| formula | space group | case | theory | remark | result |
|---|---|---|---|---|---|
| monoclinic Cu<sub>3</sub>PSSe<sub>3</sub> | Cm | - | HSE06 | doubtful | m<sub>e</sub>* 0.43 m_0 |
| tetragonal Hf<sub>4</sub>RhIn | P4/mmm | +2.4% biaxial strain parallel to (001) | PBEsol | - | density of states within about 0.2 eV of the Fermi energy 0.650 states/eV per atom; avg. in-plane stress (+ = tension) 2.299 GPa |
| SrPdSb | P-6m2 | +3% uniaxial strain along [1-100] | PBEsol | - | cell volume per atom 26.4 Å³/atom |
| triclinic Sn<sub>2</sub>Ge<sub>7</sub>Si | P1 | - | MACE-MPA-0 (machine-learned potential) | - | formation enthalpy 0.04 eV atom⁻¹ |